compound, case, method, remark, computed band gap Eg of the undoped host [eV]
InAlP2 (P-4m2) with Te on 1.56% of the P sites (3.4×10²⁰ cm⁻³), "ordered alloy, periodic array of neutral dopants, at the undoped r2SCAN lattice, no spin-orbit coupling", TASK on r2SCAN geometries, not checked against measurements; the band edge that is followed isn't the host's outermost in this method, 2.574
"Tc-substituted 2H-MoSe2 (P63/mmc, 4.17% of Mo replaced, N_Tc = 6.7×10²⁰ cm⁻³)", "bulk, neutral dopants in a periodic supercell, pristine r2SCAN+rVV10 lattice constants, C2v site symmetry, SOC neglected", TASK on r2SCAN+rVV10 geometries, not checked against measurements, 1.223